Calculated properties

According to r2SCAN+rVV10, the band of the O-H stretch of weakly hydrogen-bonded OH bonded to Si (one mode per cell) at the reacting site before the step Hf-O-H* + ZnEt2 → Hf-O-ZnEt* + C2H6 (earlier: HfCl4 binds at O-H and loses Cl as HCl, then H2O replaces the grafted group's Cl with OH, releasing HCl (three times)) on α-cristobalite SiO2(101) with 4.9 single silanols per nm² (1.6 nm² cell) (remark: not checked against measurements) has an infrared intensity per cell for polarization perpendicular to the surface of 4.0 km/mol.